beta-BeH2O2, P_{O} defect (site 2 of 2), substituted fraction x = 1/16 by MS-B86bl → net magnetic moment of the simulation cell (spin only) 1 μB
kesterite CZGeS (space group I-4), Ni_{Cu} defect (site 2 of 2), dopant: Ni, 12.5% by vdW-DF-C09 → net magnetic moment of the simulation cell (spin only) 1 μB, maximum local spin moment 0.737 μB
tetragonal magnesium dicarbide (space group P4_2/mnm), Nb_{Mg} defect, substituted fraction x = 1/16 by DFT (r2SCAN) → net magnetic moment of the simulation cell (spin only) 1 μB
orthorhombic K2NaInSb2 (space group Cmce), Pb_{In} defect, substituted fraction x = 1/4 by LAK (remark: doubtful) → net magnetic moment of the simulation cell (spin only) 1 μB
Cs2CaCl2I2 (space group I4/mmm), Te substituting for I, 1 in 10 by PBEsol+D3(BJ) → net magnetic moment of the simulation cell (spin only) 1 μB, maximum local spin moment 0.820 μB
orthorhombic K2Ag2TiSe4 (space group C222), neutral Ti_{Ag} defect (site 2 of 2), simulation box of 36 atoms by DFT (PBEsol) → net magnetic moment of the simulation cell (spin only) 1 μB, maximum local spin moment 0.311 μB
CaTiO3 (space group Imma), neutral O vacancy (4-fold site), 40-atom cell by DFT (PBEsol) (remark: doubtful: the moment doesn't fit the electron count, so bands are partly filled on this k-mesh) → net magnetic moment of the simulation cell (spin only) 1.288 μB, maximum local spin moment 0.143 μB
Y4S3O4 (space group Amm2), F substituting for O (site 2 of 3), 1 in 12 by DFT (PBEsol) (remark: doubtful) → net magnetic moment of the simulation cell (spin only) 1 μB, maximum local spin moment 0.155 μB
Ga2TeS, neutral Ga vacancy (next to 1 Ga, 2 S and 1 Te) in a sheet, 32-atom cell by r²SCAN+D3(BJ)-ATM → net magnetic moment of the simulation cell (spin only) 1 μB, maximum local spin moment 0.074 μB
monoclinic GaAl5P4As2 (space group Cm), neutral V_{As} defect (next to 2 Al and 2 Ga), simulation box of 36 atoms by B3LYP (remark: doubtful) → net magnetic moment of the simulation cell (spin only) 1 μB
monoclinic YScIn2N4 (space group P2/m), neutral V_{In} defect (site 1 of 2), simulation box of 32 atoms by PBEsol+SOC → net magnetic moment of the simulation cell (spin only) 2.942 μB, maximum local spin moment 0.256 μB, largest single-atom μ_orb (magnitude) 0.001 μB
tetragonal Y2Cu7Al (space group P-4m2), Fe_{Cu} defect (site 2 of 5), substituted fraction x = 1/28 by GAM (remark: doubtful) → net magnetic moment of the simulation cell (spin only) 0.000 μB
monoclinic HfSnS2Se2 (space group C2/m), Sb_{Sn} defect (next to 4 S and 2 Se), substituted fraction x = 1/4 by DFT-LDA (remark: doubtful) → net magnetic moment of the simulation cell (spin only) 0.470 μB, maximum local spin moment 0.072 μB
geikielite (MgTiO3) (space group R-3), Cd substituting for Ti, 12.5% Cd by HLE17 → net magnetic moment of the simulation cell (spin only) 2 μB, maximum local spin moment 0.423 μB
ramsdellite titanium(IV) oxide, P_{O} defect (site 1 of 2), substituted fraction x = 1/16 by r²SCAN-L → net magnetic moment of the simulation cell (spin only) 1 μB, maximum local spin moment 0.367 μB
cation-ordered rocksalt trilithium niobate, Ga_{Nb} defect, substituted fraction x = 1/4 by DFT (r2SCAN) → net magnetic moment of the simulation cell (spin only) 2 μB, maximum local spin moment 0.572 μB
rhombohedral Te4O9 (space group R-3), Sb_{Te} defect (6-fold site), substituted fraction x = 1/8 by HSE06+D3(BJ) (remark: doubtful) → net magnetic moment of the simulation cell (spin only) 0.250 μB, maximum local spin moment 0.017 μB
delafossite silver indium oxide, Sb_{Ag} defect, substituted fraction x = 1/7 by DFT (PBEsol) (remark: doubtful: the moment doesn't fit the electron count, so bands are partly filled on this k-mesh) → net magnetic moment of the simulation cell (spin only) 1.334 μB, maximum local spin moment 0.178 μB
orthorhombic AgCNS, vanadium incorporated on the Ag sublattice, substituted fraction x = 1/8 by TASK → net magnetic moment of the simulation cell (spin only) 4 μB, maximum local spin moment 2.904 μB
monoclinic Mg3CdZn4O8 (space group C2), Ni_{Zn} defect (site 1 of 3), substituted fraction x = 1/8 by DFT (PBEsol) → net magnetic moment of the simulation cell (spin only) 2.07 μB, maximum local spin moment 1.529 μB
monoclinic ordered Zr0.5Ti0.5O2 (space group P2/c), Y_{Zr} defect, substituted fraction x = 1/4 by DFT (PBEsol) (remark: doubtful: the moment doesn't fit the electron count, so bands are partly filled on this k-mesh) → net magnetic moment of the simulation cell (spin only) 0.661 μB, maximum local spin moment 0.061 μB
Cs3Bi2Br9 (space group P-3m1), S substituting for Br (next to 2 Bi), 1 in 18 by DFT (r2SCAN) → net magnetic moment of the simulation cell (spin only) 1.001 μB, maximum local spin moment 0.214 μB
ScAlO3 perovskite (space group Pnma), Ta substituting for Al, 1 in 8 by WC → net magnetic moment of the simulation cell (spin only) 2 μB
hexagonal AuCuGa2O4 (space group P-6m2), Ni_{Cu} defect, substituted fraction x = 1/4 by DFT (PBEsol) → net magnetic moment of the simulation cell (spin only) 1 μB, maximum local spin moment 0.628 μB